Simulation summary

Crystal; System; Theory; Remark; Thermochemical threshold Eth(0 K) [eV]
gas-phase dissociative ionization e⁻ + SnMe3(dmp) → SnMe2(dmp) + CH3⁺ + 2 e⁻; dmp: 3-dimethylaminopropyl; r²SCAN-D4//ωB97X-D3(BJ); not checked against measurements; 12.75
the gas-phase dissociative ionization e⁻ + BCl2Br → BCl2⁺ + Br + 2 e⁻; -; ωB97M-V//ωB97X-D3(BJ); not checked against measurements; 11.49
gas-phase dissociative electron attachment e⁻ + ZnMe(hfac) → ZnMe⁻ + hfac; hfac: hexafluoroacetylacetonato; PBE0-D3(BJ)//ωB97X-D3(BJ); not checked against measurements; 3.62
the gas-phase ion-pair formation e⁻ + BF3(NH3) → BF3⁻ + NH3⁺ + e⁻; -; CCSD(T)//ωB97X-D3(BJ); not checked against measurements; 11.60
gas-phase dissociative ionization e⁻ + SiBr(OMe) → Si(OMe)⁺ + Br + 2 e⁻; -; ωB97M-V//ωB97X-D3(BJ); not checked against measurements; 10.00
dissociative electron attachment to gas-phase CFBrI yielding Br⁻ and CFI; -; ωB97M-V//ωB97X-D3(BJ); not checked against measurements; -1.26
the gas-phase dissociative electron attachment e⁻ + GeF2Cl2 → GeF2Cl⁻ + Cl; -; CCSD(T)//ωB97X-D3(BJ); not checked against measurements; 0.19
the gas-phase dissociative ionization e⁻ + SiCl2(NHtBu) → SiCl(NHtBu) + Cl⁺ + 2 e⁻; -; B2GP-PLYP-D3(BJ)//ωB97X-D3(BJ); not checked against measurements; 15.57
gas-phase electron-impact dissociative ionization e + GeF2Cl → GeF2⁺ + Cl + 2e; -; r²SCAN-D4//ωB97X-D3(BJ); not checked against measurements; 13.23
gas-phase dissociative ionization e⁻ + SnH2(vinyl) → SnH(vinyl) + H⁺ + 2 e⁻; -; PBE0-D3(BJ)//ωB97X-D3(BJ); not checked against measurements; 15.56
gas-phase ion-pair formation e⁻ + SMe → H2CS⁺ + H⁻ + e⁻; parent molecule: methanethiyl radical; PBE0-D3(BJ)//ωB97X-D3(BJ); not checked against measurements; 10.94
gas-phase reaction of Nb(OH) with a free electron to produce Nb and the OH⁻ anion; -; CCSD(T)//ωB97X-D3(BJ); not checked against measurements; 3.01